Computed values

crystal & symmetry & theory & result \\
\hline
Zn$_2$Pt$_2$LaSr & P$\bar{3}$m1 & r²SCAN & formation energy -0.87 eV per atom \\
NbTi$_3$N$_4$ & Pm$\bar{3}$m & r²SCAN & volume 9.8 Å³ per atom \\
Ir$_6$Ta$_5$Mg & Immm & r²SCAN & interband ε2 (0.5 eV) 25; interband ε2 (0.75 eV) 29; interband ε2 (1 eV) 34; interband ε2 (1.25 eV) 38; interband ε2 (1.5 eV) 36; interband ε2 (2 eV) 32 \\
Co5PtTe12 & C2/m & r²SCAN+rVV10 & nearest neighbours (Co–Te) 2.53 Å; nearest neighbours (Pt–Te) 2.67 Å \\